DFT results

crystal; symmetry; method; R(450 nm) [%]; R(550 nm) [%]; R(633 nm) [%]; R(650 nm) [%]
intermetallic YHgIn2; P4/mmm; DFT (r2SCAN); 70; 74; 74; 74
ZrNb3In2C2; P3m1; DFT (r2SCAN); 50; 49; 49; 49
TaNb12Rh3; Pmmm; DFT (r2SCAN); 65; 67; 67; 67
ScIrAl; Pnma; DFT (r2SCAN); 54; 49; 52; 54
intermetallic SrCa2; P-3m1; DFT (r2SCAN); 64; 76; 77; 77
intermetallic Mg5Pt2Bi2; Cmce; DFT (r2SCAN); 70; 69; 63; 64
TmNiC2; Amm2; DFT (r2SCAN); 32; 41; 44; 45
intermetallic Pd2Au7; P-31m; DFT (r2SCAN); 52; 59; 65; 66
intermetallic BaSrCa2Pt; P4/mmm; DFT (r2SCAN); 48; 43; 54; 54
Zr6NS; R32; DFT (r2SCAN); 50; 51; 51; 52
intermetallic Ta2Ni3Zn; P63/mmc; DFT (r2SCAN); 59; 62; 60; 60
intermetallic Sr4Pt2Ga3; C2/m; DFT (r2SCAN); 47; 56; 62; 62